First-principles data

cubic O₃Sc₂ (Ia3̄, no. 206), substitutional nitrogen on the oxygen site next to an oxygen monovacancy, lowest-energy configuration for each charge state
functional: r2SCAN meta-GGA
remark: not checked against measurements
transition level above valence band (0/-1): 3.80 eV
pressure coefficient of the transition level's height above the valence band (0/-1): 3 meV/GPa
pressure coefficient of the transition level's depth below the conduction band (0/-1): 5 meV/GPa

Ge4SeS3 (P-1), interstitial Ta, an ordered alloy
functional: DD-RSH-CAM
remark: a lower state may be missing; spin-orbit coupling matters here, and is left out; less sure for a partly filled d or f shell; a charge may not be stable; this method missed its lab check
transition level above valence band (+4/+3): 0.29 eV
transition level below conduction band (+4/+3): 1.29 eV

HfO₄Si (I4₁/amd, no. 141), substitutional titanium on the hafnium site next to a hafnium monovacancy, lowest-energy configuration for each charge state
functional: DD-r2SCAN
remark: not checked against measurements
transition level above valence band (0/-2): 2.43 eV
pressure coefficient of the transition level's height above the valence band (0/-2): 13 meV/GPa
pressure coefficient of the transition level's depth below the conduction band (0/-2): 11 meV/GPa

hexagonal GeO₂, substitutional sulfur on the oxygen site, spin state with total moment 0 μB for defect charge +2 and 1 μB for defect charge +1, metastable form of the defect at charge +2
functional: DD-r2SCAN
remark: the same atoms are lower as another defect
transition level above valence band (+2/+1): 2.01 eV
transition level below conduction band (+2/+1): 5.82 eV

α-quartz SiO2 (P3221), C on O's site next to F on O's site, net spin 0 μB at charge +3 and 1 μB at charge +2
functional: HSE06 hybrid DFT
remark: one charge is never the lowest (negative U); the pair isn't bound at some charges; an unsure charge correction
transition level above valence band (+3/+2): 1.22 eV
transition level below conduction band (+3/+2): 6.60 eV

4H-CSi, substitutional chlorine on the carbon site next to substitutional vanadium on the silicon site, on the quasi-cubic site of C and the quasi-cubic site of Si, net spin 3 μB at charge +1 and 2 μB at charge 0
functional: HSE06 hybrid DFT
remark: the spin is unsure; depends on the cell's size
transition level above valence band (+1/0): 2.67 eV
transition level below conduction band (+1/0): 0.47 eV

m-HfO₂, substitutional calcium on the hafnium site next to substitutional sulfur on the oxygen site, lowest-energy configuration for each charge state
functional: DD-r2SCAN
remark: its two charges lie on unlike sites or axes; not checked against measurements
transition level above valence band (+2/0): 2.31 eV
pressure coefficient of the transition level's height above the valence band (+2/0): 9 meV/GPa
pressure coefficient of the transition level's depth below the conduction band (+2/0): -1 meV/GPa

Pt_Se in free-standing monolayer InSe
functional: HSE06 hybrid DFT
remark: such values missed their lab check
transition level above valence band (0/-1): 2.56 eV
transition level below conduction band (0/-1): -0.29 eV
transition level relative to the vacuum level (0/-1): -3.87 eV

tetragonal rutile O₂Sn, substitutional osmium on the tin site, spin state with total moment 0 μB for defect charge +2 and 1 μB for defect charge +1, metastable form of the defect at charge +1
functional: r2SCAN meta-GGA
remark: this method missed its lab check
transition level above valence band (+2/+1): 0.52 eV
transition level below conduction band (+2/+1): 1.25 eV

S on As's site in free-standing monolayer arsenene (buckled honeycomb)
functional: dielectric-dependent range-separated hybrid r2SCAN
remark: such values missed their lab check
transition level above valence band (+1/0): 1.19 eV
transition level below conduction band (+1/0): 1.90 eV
transition level relative to the vacuum level (+1/0): -5.11 eV
transition level above valence band (0/-1): 2.31 eV
transition level below conduction band (0/-1): 0.78 eV
transition level relative to the vacuum level (0/-1): -3.99 eV

α-AlF₃, substitutional lead on the aluminum site
functional: G0W0@r2SCAN + r2SCAN relaxation energies
remark: spin-orbit coupling matters here, and is left out; the host's gap may be too narrow; not converged with the cell's size; not checked against measurements
transition level above valence band (+1/0): 5.83 eV
transition level above valence band (0/-1): 6.51 eV

ordered Hf₀.₅Zr₀.₅O₂ (Pc, no. 7), substitutional fluorine on the oxygen site next to substitutional scandium on the hafnium site, ordered alloy, ground-state structure in each charge state
functional: HSEsol
remark: not checked against measurements
transition level above valence band (0/-1): 5.52 eV
pressure coefficient of the transition level's height above the valence band (0/-1): 18 meV/GPa
pressure coefficient of the transition level's depth below the conduction band (0/-1): -4 meV/GPa

zincblende GaP, substitutional silver on the gallium site
functional: DD-RSH-CAM
remark: less sure for a partly filled d or f shell
transition level above valence band (0/-1): 0.60 eV
transition level below conduction band (0/-1): 1.72 eV
transition level above valence band (-1/-2): 1.05 eV
transition level below conduction band (-1/-2): 1.26 eV

wurtzite AlN, interstitial nitrogen, net magnetization 0 μB (q = +3), 1 μB (q = +2)
functional: HSE06 hybrid DFT
transition level above valence band (+3/+2): 0.16 eV
transition level below conduction band (+3/+2): 5.44 eV

BiSbTe₃ (P2/m, no. 10), boron at an interstitial site, chemically ordered alloy
functional: DD-RSH-CAM + a hydrogenic model with r2SCAN's band mass
remark: an unsure finite-size correction; a lower state may be missing; spin-orbit coupling matters here, and is left out; this method missed its lab check
transition level above valence band (+1/0): 0.47 eV
transition level below conduction band (+1/0): 0.00 eV

CuAu-ordered GaAlAs2 (P-4m2), Re on Ga's site, an ordered alloy
functional: r2SCAN with HSE06 band edges
remark: spin-orbit coupling matters here, and is left out; less sure for a partly filled d or f shell
transition level above valence band (+1/0): 0.62 eV
transition level below conduction band (+1/0): 1.23 eV